Simulation summary

## aqueous conversion of [NbOF3(OH)2]²⁻ (octahedral, singlet) to [NbO2F3]²⁻ (trigonal bipyramidal, singlet), balanced by liquid water
ωB97M-V/SMD//B3LYP-D4 with no outer waters results
remark: not checked against measurements
standard free energy change ΔG° at 25 °C: 12.1 kJ mol⁻¹

## Ru(0001) surface with a 1/4 ML p(2×2) oxygen adlayer in hcp hollow sites, Si atom (in ClHSi; bonded to H and Cl, and to O and 2 Ru of the surface) of reacted SiH3Cl (split into ClHSi (on O and Ru) and 2 × H (on Ru)), coverage 0.99 per nm²
r²SCAN ΔSCF on r²SCAN+rVV10 geometries results
remark: not checked against measurements; other products may be lower
Si 2p3/2 binding energy plus the adsorbate-free surface's work function, minus the 2p3/2 binding energy of Si bonded to 3 H and Cl in gaseous SiH3Cl: -2.53 eV
initial-state part of the Si 2p3/2 shift (relative to Si bonded to 3 H and Cl in gaseous SiH3Cl, after adding the adsorbate-free surface's work function): 0.57 eV
final-state (screening) part of the Si 2p3/2 shift (relative to Si bonded to 3 H and Cl in gaseous SiH3Cl, after adding the adsorbate-free surface's work function): -3.10 eV